Simulation summary

compound	space group	method	result
monoclinic Cs$_3$RbZn$_2$Ge$_2$	No. 6	r2SCAN shifted to the HSE06 gap	refractive index extrapolated to infinite wavelength 3.00; electronic dielectric constant 9.02; refractive index n (λ = 589 nm) 3.80; birefringence in the long-wavelength limit 0.599; Δn(589 nm) 1.101; optical absorption edge at 1 μm⁻¹ (direct transitions only) 0.97 eV
Rb2BaPa2O7	I4/mmm	r2SCAN shifted to the HSE06 gap	refractive index extrapolated to infinite wavelength 1.86; electronic dielectric constant 3.46; refractive index n (λ = 589 nm) 1.89; birefringence in the long-wavelength limit 0.047; Δn(589 nm) 0.048; V$_d$ 40
La6PtCl11	C2/m	r2SCAN+rVV10 shifted to the HSE06 gap	refractive index extrapolated to infinite wavelength 2.65; electronic dielectric constant 7.00; refractive index n (λ = 589 nm) 2.17; birefringence in the long-wavelength limit 0.422; Δn(589 nm) 0.802; optical absorption edge at 1 μm⁻¹ (direct transitions only) 1.03 eV
orthorhombic VIrP	No. 62	r2SCAN shifted to the HSE06 gap	refractive index extrapolated to infinite wavelength 5.25; electronic dielectric constant 27.5; refractive index n (λ = 589 nm) 5.06; birefringence in the long-wavelength limit 0.398; Δn(589 nm) 1.018; optical absorption edge at 1 μm⁻¹ (direct transitions only) 0.93 eV
triclinic C$_8$H$_{16}$Cl$_2$CuHg$_2$N$_8$	No. 2	r2SCAN+rVV10 shifted to the HSE06 gap	refractive index extrapolated to infinite wavelength 1.68; electronic dielectric constant 2.83; refractive index n (λ = 589 nm) 1.70; birefringence in the long-wavelength limit 0.135; Δn(589 nm) 0.138; V$_d$ 41
MgBi	P212121	r2SCAN+rVV10 shifted to the HSE06 gap	refractive index extrapolated to infinite wavelength 4.96; electronic dielectric constant 24.6; refractive index n (λ = 589 nm) 3.89; birefringence in the long-wavelength limit 1.395; Δn(589 nm) 0.434; optical absorption edge at 1 μm⁻¹ (direct transitions only) 0.45 eV
rhombohedral NaMnBr$_3$	No. 148	r2SCAN+U+rVV10 shifted to the HSE06 gap	refractive index extrapolated to infinite wavelength 1.84; electronic dielectric constant 3.37; refractive index n (λ = 589 nm) 1.87; birefringence in the long-wavelength limit 0.011; Δn(589 nm) 0.012; V$_d$ 31
triclinic Tb$_2$Au$_5$F$_{21}$	No. 2	r2SCAN shifted to the HSE06 gap	refractive index extrapolated to infinite wavelength 1.66; electronic dielectric constant 2.77; refractive index n (λ = 589 nm) 1.69; birefringence in the long-wavelength limit 0.072; Δn(589 nm) 0.078; V$_d$ 38
monoclinic MnScCl$_6$	No. 5	r2SCAN+U+rVV10 shifted to the HSE06 gap	refractive index extrapolated to infinite wavelength 2.01; electronic dielectric constant 4.03; refractive index n (λ = 589 nm) 2.10; birefringence in the long-wavelength limit 0.160; Δn(589 nm) 0.340; optical absorption edge at 1 μm⁻¹ (direct transitions only) 1.61 eV
SrFeP2O7	P21/c	r2SCAN+U shifted to the HSE06 gap	refractive index extrapolated to infinite wavelength 1.66; electronic dielectric constant 2.76; refractive index n (λ = 589 nm) 1.68; birefringence in the long-wavelength limit 0.010; Δn(589 nm) 0.010; V$_d$ 65
rhombohedral Pa$_2$O$_4$Se	No. 166	r2SCAN shifted to the HSE06 gap	refractive index extrapolated to infinite wavelength 3.00; electronic dielectric constant 9.00; refractive index n (λ = 589 nm) 3.64; birefringence in the long-wavelength limit 0.031; Δn(589 nm) 0.162; optical absorption edge at 1 μm⁻¹ (direct transitions only) 1.93 eV
monoclinic Rb$_2$SrAs$_2$O$_7$	No. 15	r2SCAN shifted to the HSE06 gap	refractive index extrapolated to infinite wavelength 1.64; electronic dielectric constant 2.68; refractive index n (λ = 589 nm) 1.65; birefringence in the long-wavelength limit 0.030; Δn(589 nm) 0.031; V$_d$ 55